DFT results

ZrS2 (P42/nmc) was studied in PBE, where its theoretical direct gap Eg,dir equals 0.901 eV.

Within GW (G0W0@PBE), wurtzite SiGe (#186) is found to have a theoretical direct gap Eg,dir of 0.886 eV.

ScInO3 (R-3) (+1% biaxial strain in the (0001) plane) was studied in HSE06, where its theoretical direct gap Eg,dir equals 4.505 eV.

Within r2SCAN, PbSnO2 (#129) (+1.6% biaxial strain parallel to (001), zero out-of-plane strain) is found to have a theoretical direct gap Eg,dir of 2.039 eV.